DFT results

formula & symmetry & case & theory & remark & result \\
\hline
a single Cu adatom on two layers of pseudomorphic Ag on W(110) & - & - & transition-state theory on PBEsol with r2SCAN+rVV10's prefactor & not checked against measurements; the added element's arrangement is assumed & site-to-site jump frequency per path along the easiest direction at 25 °C 3.4e+06 s⁻¹; site-to-site jump frequency per path along the easiest direction at 100 °C 5.4e+07 s⁻¹; site-to-site jump frequency per path along the easiest direction at 250 °C 1.2e+09 s⁻¹; site-to-site jump frequency per path along the easiest direction at 400 °C 6.9e+09 s⁻¹ \\
a-InGaZnO (In:Ga:Zn = 1:4:1) & - & O atom (bonded to 2 Ga and 1 Zn; 2.72 Å from the defect) at interstitial H (charge -1; as H on metal; nearest metals Ga at 1.6 Å, Ga at 2.9 Å, Ga at 3.1 Å, In at 3.2 Å and In at 3.2 Å) & DFT-r2SCAN & not checked against measurements; a learned potential made the glass; usually not the lowest form at this charge; includes a lasting rearrangement of the glass; without the cell's charged background, about 0.2 eV higher per unit of positive charge; with the core hole its sign may differ & ΔEB(O 1s, initial state) with respect to the pristine-film O average -0.39 eV; change in the atom's initial-state O 1s binding energy on introducing the defect -0.34 eV \\
(2,4-dimethylpentadienyl)(ethylcyclopentadienyl)ruthenium adsorbed on Si(100)-(2×1), with one OH and one H on each dimer, and every OH on the same side of the row & - & coverage 0.85 per nm², intact & HSE06-D3//r2SCAN+rVV10 & not checked against measurements & adsorbate binding energy Eb (more negative = stronger binding) -0.97 eV \\
O vacancy near the interface of a SiO2 layer on top of Si3N4 & - & 0.2 Å into the amorphous Si3N4 from interface 1, at a site bonded to 2 Si & DFT-HSE06 & one site in one model; a metastable level; the glass itself may hold the carrier; the defect moves or rebonds away from this site; not converged with the cell's size; this method missed its lab check & vertical charge transition level above the VBM of amorphous Si3N4 (charge +2 → +1) 2.35 eV; Franck-Condon relaxation energy in charge state +1 after the vertical transition from +2 1.93 eV; vertical charge transition level above the VBM of amorphous Si3N4 (charge +1 → +2) -0.39 eV; Franck-Condon relaxation energy in charge state +2 after the vertical transition from +1 0.81 eV; mass-weighted structural difference between the equilibrium geometries in charge states +2 and +1 2.8 amu^½ Å \\
amorphous InGaZnO4 cooled from the melt at 270 K/ps & - & O atom (bonded to 2 Ga and 1 Zn; 1.91 Å from the defect) at an O vacancy (charge +2; the missing O was bonded to 1 In, 1 Ga and 2 Zn; nearest metals In at 2.4 Å, Zn at 2.4 Å, Ga at 2.6 Å, Zn at 3.0 Å and Zn at 3.2 Å) & DFT-r2SCAN & not checked against measurements; a learned potential made the glass; without the cell's charged background, about 0.2 eV higher per unit of positive charge; with the core hole its sign may differ & ΔEB(O 1s, initial state) with respect to the pristine-film O average 0.34 eV; change in the atom's initial-state O 1s binding energy on introducing the defect -0.06 eV \\
wurtzite GaN with Zn on 16.7% of the cation sites and Nb on 8.33% of the cation sites & - & stress-free, one quasi-random Ga36Zn8Nb4N48 cell & DFT (LDA) & not checked against measurements & unit-cell edge length a 3.187 Å; unit-cell dimension along the c axis 5.164 Å \\
Al5Mo & R-3c, no. 167 & molybdenum antisite on the aluminum site, site of multiplicity 18 and symmetry .2 & PBEsol + dilute-defect thermodynamics with r2SCAN vibrations & not checked against measurements & log10 of the equilibrium defect site fraction (per lattice site) at 400 °C, on-stoichiometry -14.9; lg cd at thermal equilibrium, 400 °C, +0.2 at.% Al off stoichiometry, cd per lattice site -19.2; lg cd at thermal equilibrium, 400 °C, +0.2 at.% Mo off stoichiometry, cd per lattice site -2.9 \\
gaseous GeH2F & - & name: fluorogermyl radical & ωB97X-D3(BJ) & - & harmonic frequency 1 of 6 (lowest to highest) 634 cm⁻¹; harmonic frequency 2 of 6 (lowest to highest) 690 cm⁻¹; harmonic frequency 3 of 6 (lowest to highest) 724 cm⁻¹; harmonic frequency 4 of 6 (lowest to highest) 844 cm⁻¹; harmonic frequency 5 of 6 (lowest to highest) 2092 cm⁻¹; harmonic frequency 6 of 6 (lowest to highest) 2137 cm⁻¹ \\
amorphous In2O3 & - & O atom (bonded to 4 In; 3.54 Å from the defect) at interstitial H (charge -1; as a hydroxyl; nearest metals In at 2.7 Å, In at 2.7 Å, In at 2.8 Å, In at 3.0 Å and In at 3.1 Å) & DFT-r2SCAN & such values missed their lab check; a learned potential made the glass; it may ionize in a larger cell; metals trap two of the electrons, and in HSE06 such forms are almost never as stable as charge +1 & ¹⁷O C_Q 2.29 MHz; EFG asymmetry parameter η 0.73 \\
wurtzite CdSe & P63mc & Ag on Cd's site & r2SCAN+rVV10 with HSE06 band edges & a further charge may be stable; this method missed its lab check & highest stable charge state 0.00 e; lowest thermodynamically stable charge state -1 e \\
Ti(cyclo[CCHCHCHCHCH])(C6H6)* → Ti(C6H6)* + cyclo[CCHCHCHCHCH]* on Al-terminated Al3Ti(110) & - & - & RPBE//rev-vdW-DF2 & this method puts whole depositions too far uphill & ΔE_rxn (species adsorbed separately) -0.68 eV \\
amorphous In-Ga-Zn oxide (In:Ga:Zn = 2:1:3) & - & Zn atom (neighbours O at 1.92, 1.94 and 2.00 Å; nearest metal Ga at 2.86 Å; 3.33 Å from the defect) at an O vacancy holding one H (charge 0; as H on metal; the missing O was bonded to 1 In and 3 Zn; nearest metals Zn at 1.9 Å, Zn at 2.2 Å, In at 2.2 Å, Zn at 2.4 Å and Zn at 3.2 Å) & LAK on r2SCAN geometries & not checked against measurements; a learned potential made the glass; it may ionize in a larger cell; the isotropic part lacks core polarization; this form is never the stable one in HSE06 & a_iso(⁶⁷Zn) 69.0 MHz; smallest-magnitude ⁶⁷Zn A-tensor principal component 59.0 MHz; intermediate-magnitude ⁶⁷Zn A-tensor principal component 63.0 MHz; largest-magnitude principal value of the ⁶⁷Zn hyperfine tensor 85.0 MHz \\
single Ge-for-Mo substitution 3.1 Å under the terminating Si plane of tetragonal MoSi2(112) & - & - & rev-vdW-DF2 & this method missed its lab check on pure metals & substitutional energy of Ge at the Mo site (μ_Ge and μ_Mo from the pure solids) 3.71 eV; segregation energy relative to the equivalent site 5.0 Å below the surface (negative if this site is favored) -0.68 eV \\
oxygen vacancy near the a-HfO2/a-InGaZn4O7 interface & - & 1.0 Å into the amorphous HfO2 from interface 1, total charge +2, reaction: H in the O vacancy + H on a nearby anion → the vacancy + H2 & r2SCAN + harmonic transition-state theory & one path at one site in one model; only H's modes are counted; no tunnelling; not checked against measurements & forward H/D kinetic isotope effect at 125 °C 2.8; forward H/D kinetic isotope effect at 400 °C 2.0 \\
the product complex of the gas-phase ligand exchange MoF5 + Zn(C2H5)2 → Mo(C2H5)F4 + Zn(C2H5)F & - & doublet & PBE0-D3(BJ)//ωB97X-D3(BJ) & not checked against measurements & relative enthalpy at 298 K (vs. separated reactants) -144.1 kJ/mol \\
gaseous BeBr2⁻ & - & doublet, anion of: beryllium dibromide & ωB97X-D3(BJ) & - & Hirshfeld charge of the beryllium atom -0.16 e; Hirshfeld charge on each Br atom -0.42 e; Hirshfeld spin population ρ_spin(Be) 0.81; Hirshfeld spin on each Br 0.10 \\
gaseous RhI & - & - & PBE0-D3(BJ) & spin-orbit coupling is treated only roughly & R(Rh-I), central atom-ligand 2.549 Å; q_IAO of the central Rh 0.44 e; q(Rh) of the central atom from Bader analysis 0.39 e \\
CNC(CH2)NC adsorbed on the Co (0001) facet & - & - & rev-vdW-DF2 & - & net adsorbate charge (Bader partitioning of the electron density) -0.92 e; adsorption-induced work function change at a coverage of one adsorbate per 0.85 nm² -0.28 eV; highest harmonic vibrational frequency of the adsorbate 3198 cm⁻¹ \\
gas-phase reaction Ga(NEtMe)3 → GaH(NEtMe)2 + MeN=CHMe & - & - & ωB97M(2)//PBE0-D3(BJ) & not checked against measurements & enthalpy change of the reaction at 298 K 88.7 kJ/mol \\
solid Ru(C9H11O)(C5H5) (C9H11O has SMILES CCCC([O-])=C1C=CC=C1) & - & molecular crystal, space group P212121, 4 formula units per primitive cell, hypothetical packing copied from the Fe analogue & PBE0-D4//rev-vdW-DF2 & the same calculation in rev-vdW-DF2 missed its lab check on differences between like compounds & static-lattice sublimation energy 102.1 kJ/mol; heat of sublimation at 298 K (approximated as static energy − 2RT) 97.1 kJ/mol; ΔE_disp (D4 part of the static sublimation energy) 105.8 kJ/mol \\
OSG (SiCOH) with one methyl group per Si atom (modeled as Si22C22O33H66) & - & reaction Si-CH3 + H2 → Si-H + CH4 of one molecule with one Si-CH3 bond, lowest found in a search over such bonds & r2SCAN+rVV10 & this method missed its lab check on reaction energies; the glass is a bond-switching model & overall reaction energy from the separated molecule and glass to the reacted glass and gaseous by-product (negative if exothermic) -0.13 eV \\
the gas-phase dissociative ionization e⁻ + ZnCl2(PMe3) → ZnCl2⁺ + PMe3 + 2 e⁻ & - & - & B2GP-PLYP-D3(BJ)//ωB97X-D3(BJ) & not checked against measurements & thermochemical threshold at 0 K 12.80 eV \\
reaction Al(CH3CH(CH2)CH3)2(CH3)* → Al(CH3CH(CH2)CH3)2* + CH3* on Al-terminated γ-TiAl(110) & - & - & harmonic transition-state theory on RPBE//rev-vdW-DF2 & the reactant is unbound in this method, so this means little & log10 of the forward rate constant in s⁻¹ at 200 °C 12.6; log10 of the forward rate constant in s⁻¹ at 300 °C 12.6; log10 of the forward rate constant in s⁻¹ at 400 °C 12.7 \\
gas-phase reaction BMe(OMe)2 → B(OMe)2 + Me & - & - & a collision-limit estimate on PBE0-D3(BJ) & not checked against measurements & upper-limit estimate of log10(k∞ / s⁻¹) at T = 200 °C -29.0; upper-limit estimate of log10(k∞ / s⁻¹) at T = 300 °C -20.7; upper-limit estimate of log10(k∞ / s⁻¹) at T = 400 °C -14.9 \\